First-principles data

[r2SCAN] HfO2 in the centrosymmetric, antipolar orthorhombic Pbca structure, +1% biaxial strain relative to the polar phase's (101) plane, lowest-energy orientation for this phase (remark: not checked against measurements): energy relative to the polar orthorhombic Pca2_1 film = -11.7 meV per formula unit
[r²SCAN+rVV10] O-deficient, Mg-doped monoclinic HfO2 (P21/c), 3.12% of cation sites holding Mg and 1.56% of O sites empty for charge neutrality, coherent with the (111) plane of the polar phase at +2% biaxial strain, in its own most stable orientation, one SQS supercell (Hf31MgO63) (remark: not checked against measurements): energy relative to the polar orthorhombic Pca2_1 film = -13.6 meV per formula unit
[LDA] O-deficient, Y-doped monoclinic Hf0.5Zr0.5O2 (P21/c), 6.25% of cation sites holding Y and 1.56% of O sites empty for charge neutrality, coherent with the (001) plane of the polar phase at 0% biaxial strain, in its own most stable orientation, one SQS supercell (Hf15Zr15Y2O63) (remark: not checked against measurements): energy relative to the polar orthorhombic Pca2_1 film = -24.8 meV per formula unit
[r2SCAN] Pca2₁ Hf0.5Zr0.5O2 with 6.25% Ti on the cation sites, coherent with the (001) plane of the polar phase at -2% biaxial strain, in its own most stable orientation, one SQS supercell (Hf15Zr15Ti2O64) (remark: not checked against measurements): energy relative to the polar orthorhombic Pca2_1 film = -16.6 meV per formula unit
[HSE06 on r²SCAN+rVV10 geometries] antipolar orthorhombic Pbca Hf0.5Zr0.5O2 with a magnesium cation fraction of 3.12% and a compensating oxygen-vacancy concentration of 1.56% of O sites, coherent with the (001) plane of the polar phase at -3% biaxial strain, in its own most stable orientation, one SQS supercell (Zr16Hf15MgO63) (remark: not checked against measurements): energy relative to the polar orthorhombic Pca2_1 film = -82.8 meV per formula unit
[HSE06 on r²SCAN+rVV10 geometries] tetragonal (P42/nmc) ZrO2 with Ti on 6.25% of the cation sites, clamped to the polar phase's (111) plane at -1% biaxial strain, in its own lowest orientation, one quasi-random Zr30Ti2O64 cell (remark: the same calculation in r2SCAN+rVV10 missed its lab check): energy relative to the polar orthorhombic Pca2_1 film = 12.3 meV per formula unit
[r²SCAN+rVV10] Si:HfO2 in the non-polar Pbcn phase, 6.25% Si on cation sites, coherent with the (001) plane of the polar phase at 0% biaxial strain, in its own most stable orientation, one SQS supercell (Hf30Si2O64) (remark: not checked against measurements): energy relative to the polar orthorhombic Pca2_1 film = 76.1 meV per formula unit
[HSE06 on r²SCAN+rVV10 geometries] Pca2₁ HfO2 with 6.25% Ce on the cation sites, coherent with the (001) plane of the polar phase at -1% biaxial strain, in its own most stable orientation, one SQS supercell (Hf30Ce2O64) (remark: not checked against measurements): energy relative to the polar orthorhombic Pca2_1 film = 0.0 meV per formula unit
[LDA] antipolar orthorhombic Pbca ZrO2 with a scandium cation fraction of 6.25% and a compensating oxygen-vacancy concentration of 1.56% of O sites, coherent with the (001) plane of the polar phase at +3% biaxial strain, in its own most stable orientation, one SQS supercell (Zr30Sc2O63) (remark: not checked against measurements): energy relative to the polar orthorhombic Pca2_1 film = -28.4 meV per formula unit